First-principles data

[rev-vdW-DF2//r2SCAN+rVV10] W(110) (clean surface), reaction [C3H5O]* + MoCl5 → Cl* + [C3H5O]MoCl4 at a full inhibitor layer of acetone (bound by acetone → C3H5O* + ½ H2; 4.7 per nm²), slab cell with a surface area of 1.48 nm² (remark: not checked against measurements; the top may be a constrained point on the way into the layer): ΔETS (vs. separated reactants) = -0.20 eV
[transition-state theory on optB88-vdW//r2SCAN+rVV10] bare TiN(100), reaction Ru(tmm)(CO)3 → Ru(tmm)(CO)2* + CO* (Ru(tmm)(CO)3 = tricarbonyl(trimethylenemethane)ruthenium) at a full inhibitor layer of phenol (bound by phenol → C6H5O* + ½ H2; 5.6 per nm²), less one molecule per cell,, 1.78 nm² cell, gas at 10 Pa (remark: not checked against measurements; from a constrained structure, not a true saddle; with estimated vibrations): Arrhenius parameter Ea for the rate constant from the adsorbed state at 250 °C = 4.52 eV, log10(k/s⁻¹) from the adsorbed state at 250 °C = -32.3, log10 of the reactive sticking probability at 250 °C = -42.2
[transition-state theory on HSE06-D3(BJ)//r2SCAN+rVV10] clean p(2×2)-reconstructed Si0.5Ge0.5(100) surface with asymmetric dimers, Si3H8 adsorbed, slab cell with a surface area of 1.22 nm² (remark: not checked against measurements; one random arrangement of the alloy): Arrhenius activation energy of molecular desorption at 250 °C = 0.94 eV, lg(k_des/s⁻¹), molecular desorption, T = 150 °C = 5.8, lg(k_des/s⁻¹), molecular desorption, T = 250 °C = 8.0, lg(k_des/s⁻¹), molecular desorption, T = 350 °C = 9.4, lg(k_des/s⁻¹), molecular desorption, T = 450 °C = 10.4
[transition-state theory on optB88-vdW//r2SCAN+rVV10] wurtzite-type CoO(0001) surface with a bridging OH coverage of 5.7 nm⁻² (model of the native oxide of Co), MoO2Cl2 adsorbed on a full inhibitor layer of butanethiol (bound by BuSH + OH* → C4H9S* + H2O; 5.7 per nm²), less one molecule per cell,, slab cell with a surface area of 1.40 nm² (remark: not checked against measurements; it binds more strongly between the inhibitors; rates may be too high at low temperature; this method nearly closes the oxide's gap; with estimated vibrations): lg(k_des/s⁻¹), molecular desorption, T = 250 °C = 11.3, lg(k_des/s⁻¹), molecular desorption, T = 400 °C = 12.5, lg(k_des/s⁻¹), molecular desorption, T = 550 °C = 13.2
[HSE06-D3(BJ)//r2SCAN+rVV10] amorphous Al2O3 with 7.2 OH per nm², diethylzinc adsorbed on a full inhibitor layer of (dimethylamino)trimethylsilane (bound by SiMe3(NMe2) + H* → SiC3H9* + C2H7N; 2.7 per nm²), 1.11 nm² cell (remark: not checked against measurements; one patch of a glass that a learned potential made; the slab has a lower form): molecular ΔE_ads (negative for binding) = -0.79 eV
[transition-state theory on optB88-vdW//r2SCAN+rVV10] Ru(10-10) (clean surface), bis(ethylcyclopentadienyl)ruthenium adsorbed on a full inhibitor layer of aniline (bound by aniline → C6H6N* + ½ H2; 3.3 per nm²), slab cell with a surface area of 0.92 nm² (remark: not checked against measurements; crowded by its periodic images; its electronic state is in doubt; r2SCAN+rVV10's magnetism here may be an artefact; with estimated vibrations): Arrhenius activation energy of molecular desorption at 250 °C = 1.16 eV, lg(k_des/s⁻¹), molecular desorption, T = 150 °C = 4.4, lg(k_des/s⁻¹), molecular desorption, T = 250 °C = 7.1, lg(k_des/s⁻¹), molecular desorption, T = 350 °C = 8.8
[transition-state theory on ωB97M-V//r2SCAN+rVV10] hydroxylated hexagonal La2O3(0001) slab with a surface OH concentration of 10.0 nm⁻², bis(ethylcyclopentadienyl)ruthenium adsorbed on a full inhibitor layer of aniline (bound by aniline + OH* → C6H6N* + H2O; 3.3 per nm²), less one molecule per cell,, slab cell with a surface area of 1.20 nm² (remark: not checked against measurements; the slab has a lower form; the surface has many forms, and lower ones may exist; with estimated vibrations): Arrhenius activation energy of molecular desorption at 250 °C = 1.03 eV, lg(k_des/s⁻¹), molecular desorption, T = 150 °C = 5.9, lg(k_des/s⁻¹), molecular desorption, T = 250 °C = 8.3, lg(k_des/s⁻¹), molecular desorption, T = 350 °C = 9.9
[transition-state theory on ωB97M-V//r2SCAN+rVV10] amorphous Si3N4 with 4.3 NH2 and 4.3 NH per nm², reaction N-H* + Ru(EtCp)(NC4H4) → N-Ru(EtCp)* + pyrrole (Ru(EtCp)(NC4H4) = (ethylcyclopentadienyl)(pyrrolyl)ruthenium), 1.16 nm² cell, gas at 10 Pa (remark: r2SCAN+rVV10 missed its lab check on sticking probabilities; its edge-sharing tetrahedra may be unusually reactive; one patch of a glass that a learned potential made; the slab has a lower form): log10 of the reactive sticking probability at 250 °C = -10.6
[transition-state theory on optB88-vdW//r2SCAN+rVV10] a-HfO2 with a surface OH coverage of 6.7 per nm², reaction C5H9O2* + H2O → tBuCOOH + OH* at a full inhibitor layer of pivalic acid (bound by tBuCOOH + OH* → C5H9O2* + H2O; 3.3 per nm²), cell footprint 1.19 nm², gas pressure set to 10 Pa (remark: r2SCAN+rVV10 missed its lab check on layers' densities and losses; a higher saddle may lie on the way; one patch of a glass that a learned potential made): log10 of the reverse rate constant in s⁻¹ at 250 °C = 10.4, log10 of the reactive sticking probability at 250 °C = -7.1
[transition-state theory on HSE06-D3(BJ)//r2SCAN+rVV10] methylated amorphous SiO2 with 2.8 Si-CH3/nm² and 1.4 OH/nm² (model of SiOCH), dicobalt hexacarbonyl tert-butylacetylene adsorbed, slab cell with a surface area of 1.45 nm² (remark: not checked against measurements; one patch of a glass that a learned potential made; the slab may have a lower form): Arrhenius activation energy of molecular desorption at 250 °C = 0.74 eV, lg(k_des/s⁻¹), molecular desorption, T = 150 °C = 9.7, lg(k_des/s⁻¹), molecular desorption, T = 250 °C = 11.4, lg(k_des/s⁻¹), molecular desorption, T = 350 °C = 12.5
[optB88-vdW//r2SCAN+rVV10] amorphous MoO3 with 4.1 OH per nm² (a model of molybdenum's native oxide), reaction Ru(EtCp)2 → C14H17Ru* + H* (by C-H scission; Ru(EtCp)2 = bis(ethylcyclopentadienyl)ruthenium) at a full inhibitor layer of bis(dimethylamino)dimethylsilane (bound by SiMe2(NMe2)2 + H* → SiC4H12N* + C2H7N; 2.0 per nm²), 1.46 nm² cell (remark: not checked against measurements; a structure isn't fully relaxed; from a constrained structure, not a true saddle; one patch of a glass that a learned potential made): ΔETS (vs. separated reactants) = 0.80 eV, activation barrier from the adsorbed state = 1.80 eV, shift of the transition-state energy by the inhibitor, inhibited less uninhibited surface, each at its best site = 0.92 eV
[optB88-vdW//r2SCAN+rVV10] Cu(111) (clean surface), reaction Ru(PhEt)(Et-chd) → Ru(Et-chd)* + PhEt* (Ru(PhEt)(Et-chd) = (1-ethyl-1,4-cyclohexadiene)(ethylbenzene)ruthenium) at a full inhibitor layer of butanethiol (bound by BuSH → C4H9S* + ½ H2; 6.1 per nm²), less one molecule per cell,, slab cell with a surface area of 1.48 nm² (remark: not checked against measurements; a surface atom is drawn up, over an unknown barrier; from a constrained structure, not a true saddle; the inhibitors move aside, over an unknown barrier): ΔETS (vs. separated reactants) = 2.01 eV, activation barrier from the adsorbed state = 2.93 eV, shift of the transition-state energy by the inhibitor, inhibited less uninhibited surface, each at its best site = 2.34 eV
[HSE06-D3(BJ)//r2SCAN+rVV10] Si(100)-(2×1), with one H on each dimer atom, carrying the product of Si-H* + MoCp2H2 → Si-MoH2(C5H5)* + CpH, H2 adsorbed, slab cell with a surface area of 1.18 nm² (remark: not checked against measurements; the precursor's own reaction is doubtful): molecular ΔE_ads (negative for binding) = -0.06 eV
[r2SCAN+rVV10] bare Mo(110), reaction Si(OH)(OtBu)3 → Si(OH)(OtBu)2* + OtBu* (Si(OH)(OtBu)3 = tris(tert-butoxy)(hydroxy)silane) at a full inhibitor layer of aniline (bound by aniline → C6H6N* + ½ H2; 2.6 per nm²), 1.54 nm² cell (remark: not checked against measurements; from a constrained structure, not a true saddle): ΔETS (vs. separated reactants) = 4.18 eV, activation barrier from the adsorbed state = 5.19 eV, shift of the transition-state energy by the inhibitor, inhibited less uninhibited surface, each at its best site = 5.86 eV
[HSE06-D3(BJ)//r2SCAN+rVV10] amorphous WO3 with an OH density of 4.1 nm⁻², as a model of native W oxide, reaction O-H* + MoCl5 → O-MoCl4* + HCl at a full inhibitor layer of acetic acid (bound by AcOH + OH* → C2H3O2* + H2O; 3.4 per nm²), slab cell with a surface area of 1.46 nm² (remark: not checked against measurements; a product has no bond to the surface, and might desorb; a surface atom is drawn up, over an unknown barrier; its electronic state is in doubt; may be too low, as electrons probably enter the slab's coarsely sampled conduction band; one patch of a glass that a learned potential made): adsorbed-product state energy with respect to the isolated reactants = -0.57 eV, reaction energy from the separated reactants to the separated products = -0.20 eV